Simulation summary

## AgNa2LiO2 [C2/c]
r2SCAN+rVV10 results
cell volume per atom: 14.4 A^3/atom

## AlGa2InAs2N2 [Cm]
PET-OMAD-S (machine-learned potential) results
formation enthalpy: -0.25 eV atom⁻¹

## SnPd2Ge(100) [Pmn2_1], d_slab = 7.1 Å
LDA results
surface energy σ: 1.38 J/m²

## GaInNAs(11-20) [P3m1], d_slab = 3.8 Å
PBEsol results
calculated band gap: 1.76 eV

## Al6TaNb [Cmmm], germanium on the aluminum site (site 2 of 3), 1-in-24 replacement
PBEsol results
lattice parameter a: 5.415 angstrom
b-axis length: 8.509 angstrom
unit-cell edge length c: 5.415 angstrom
average distance from the dopant site to its 12 nearest neighbors: 2.823 angstrom
relative change in mean atomic volume: -0.186 %

## SnTi2Pb3O9 [P4mm], neutral hydrogen at an interstitial site, 30-atom simulation cell
LDA results
remark: doubtful: the moment doesn't fit the electron count, so bands are partly filled on this k-mesh
calculated widest band gap in the vicinity of the Fermi level: 0.531 eV
calculated occupied-unoccupied gap: 0.000 eV

## zirconium titanate(100) [I-4m2], d_slab = 5.9 Å
PBE results
E_vac − E_CBM: 4.03 eV

## B4 zinc monoxide(10-10), d_slab = 5.6 Å
PET-OMAD-S+D3(BJ) (machine-learned potential) results
surface energy σ: 1.24 J/m²

## NiSn3O4, sheet
PBE results
remark: doubtful
E_vac − E_CBM: 4.39 eV

## elemental gallium(001) [Cmce], d_slab = 11.6 Å
PBE results
mean distance to the closest neighbouring atom: 2.551 angstrom
slab thickness d between the centres of the outermost atoms: 9.066 angstrom
minimum nearest-neighbour distance: 2.531 angstrom

## TiV2MoO10 [P4mm]
PBE results
remark: doubtful
static dielectric constant κ: 22.7

## Sn2K2AsSb(11-20) [P3m1], d_slab = 4.3 Å
PBE0@PBE results
ionization potential: 3.80 eV